Task: estimate the HSE06 on r²SCAN geometries result for an In atom (with a share of the trapped electrons; neighbours O at 2.09, 2.11, 2.22 and 2.33 Å; nearest metal In at 2.86 Å; 2.14 Å from the defect) at an O vacancy (charge 0; the missing O was bonded to 3 In; nearest metals In at 1.9 Å, In at 2.1 Å, In at 2.4 Å, Ga at 3.3 Å and Ga at 3.6 Å) in low-density amorphous structure of InGaZnO₄ at 4.75 grams per cubic centimetre (remark: such values missed their lab check, which had only other elements; a learned potential made the glass; the sign means little, as η is near 1).
Answer: C_Q(¹¹⁵In) -308 MHz and EFG asymmetry parameter η 0.99